DFT results

crystal & symmetry & method & result \\
\hline
orthorhombic MnNi2Ge3 & Cmmm & r2SCAN meta-GGA & largest spin moment within a sphere 2.95 μB \\
skutterudite Co2Ge3S3 & R-3 & r2SCAN meta-GGA & distance to the next valence band 0.68 eV \\
RbAgI3 & Cmc21 & r²SCAN+rVV10 & field gradient Vzz (Rb) -2.45 ×10²¹ V/m²; field gradient's asymmetry (Rb) 0.19; quadrupole coupling size (Rb) 7.92 MHz; highest NQR line (Rb) 3.98 MHz; field gradient Vzz (Ag) 7.97 ×10²¹ V/m²; field gradient's asymmetry (Ag) 0.52 \\
cubic Rb2PaI6 & Fm-3m & r²SCAN+rVV10 & energy above hull 24 meV/atom; cohesive energy 3.35 eV/atom; density 4.72 g/cm³; formation energy with spin-orbit coupling -1.418 eV/atom \\
tetragonal K2OsO2Cl4 & I4/mmm & r2SCAN meta-GGA & computed least direct gap 2.07 eV; computed band gap with spin-orbit coupling 1.97 eV \\
Y2RuPt3Ge4 & P-4m2 & r2SCAN meta-GGA & absorption of a small sphere in water (400 to 700 nm) 18 μm²/μm³; absorption of a small sphere in water (700 to 1350 nm) 5.5 μm²/μm³ \\
orthorhombic Sc2SnSe & Pmmn & r2SCAN meta-GGA & interband ε2 (0.5 eV) 29; interband ε2 (0.75 eV) 24; interband ε2 (1 eV) 22; interband ε2 (1.25 eV) 20; interband ε2 (1.5 eV) 19; interband ε2 (2 eV) 16 \\
orthorhombic La2IrPtZn4 & Amm2 & r2SCAN meta-GGA & interband ε2 (3 eV) 16; interband ε2 (5 eV) 6.7 \\
tetragonal Ce2Re3Si5 & P4/mnc & r2SCAN meta-GGA & density 9.58 g/cm³ \\
monoclinic Sr2BiMgO6 & P2_1/c & r2SCAN meta-GGA & sizes of spin moments (with spin-orbit coupling, O) 0.16 μB; net spin moment (with spin-orbit coupling) 1.00 μB per formula unit \\
orthorhombic Y3Ni4Si4 & Immm & r2SCAN meta-GGA & elastic constant (C44) 56.9 GPa; elastic constant (C55) 68.3 GPa; elastic constant (C66) 59.4 GPa \\
TlAlBr4 & P2/c & r²SCAN+rVV10 & nearest neighbours (Al–Br) 2.30 Å; nearest neighbours (Tl–Br) 3.30 Å \\
orthorhombic KGaF4 & Pnma & r2SCAN meta-GGA & electrons per atom (filled shells, K 3p) 6.0; band centre from the valence band top (filled shells, K 3p) -8.81 eV; electrons per atom (filled shells, Ga 4s) 0.4; band centre from the valence band top (filled shells, Ga 4s) -4.94 eV; electrons per atom (filled shells, Ga 4p) 0.6; band centre from the valence band top (filled shells, Ga 4p) -2.85 eV \\
orthorhombic ScNb3C4 & Cmmm & r2SCAN meta-GGA & states at the Fermi level per eV per atom of its element (Sc 3d) 0.18; states at the Fermi level per eV per atom of its element (Nb 4d) 0.47; states at the Fermi level per eV per atom of its element (C 2p) 0.16 \\
monoclinic NpGe2F8 & C2/m & r²SCAN+rVV10 & field gradient Vzz (Ge) -17.9 ×10²¹ V/m²; field gradient's asymmetry (Ge) 0.34; quadrupole coupling size (Ge) 84.9 MHz; highest NQR line (Ge) 14.0 MHz \\
monoclinic Mg5VO6 & C2/m & r²SCAN+U & bulk modulus 170 GPa \\